Ge monovacancy in the vicinity of the Si0.5Ge0.5(001)/SiO2 interface with Si0.5Ge0.5 epitaxially strained to Si, Si0.5Ge0.5 side of interface 2, d = 9.0 Å, NN = 2 Ge + 2 Si by hybrid DFT (HSE06) (remark: one site in one model; this method missed its lab check) -> isotropic Si-29 hyperfine coupling of the atom with the most spin (charge state +1) -326.7 MHz
an N vacancy near the interface of Si2N2O on Si(001), 0.2 Å into the Si from interface 1, at a site bonded to 3 Si by hybrid DFT (HSE06) (remark: one site in one model; this method missed its lab check) -> isotropic Si-29 hyperfine coupling of the atom with the most spin (charge state 0) -320.1 MHz